Computed values

| Crystal | Space group | System | Functional | Remark | Specific surface energy [J/m2] |
|---|---|---|---|---|---|
| Bi$_{16}$TiO$_{40}$S$_{7}$ | P1, triclinic | (001) surface plane | r²SCAN | may be polar | 0.51 |
| Bi$_{2}$PbCs$_{2}$ | C2/m, monoclinic | (20-1) surface plane | r2SCAN+rVV10 | - | 0.20 |